Calculated properties

At the HSE06 hybrid DFT level, the Si_{Ga}-N_{As} complex in GaAs (charge 0, spin 1/2, about Cs symmetry, nucleus: As with 1 Si at 2.45 Å and 3 Ga at 2.48 to 2.51 Å, 2.45 Å from the atom with the most spin, mean of 2 alike) (remark: this charge is never the stable one; probably depends on the cell's size; rough, as it's sensitive to the k-mesh; the isotropic part lacks core polarization; in a test radical the isotropic part was over 25% off the all-electron value) shows a ⁷⁵As A-tensor principal value closest to zero of 118 MHz, an arsenic-75 hyperfine tensor eigenvalue with the middle absolute value of 123 MHz and a ⁷⁵As principal hyperfine coupling constant of largest magnitude of 138 MHz.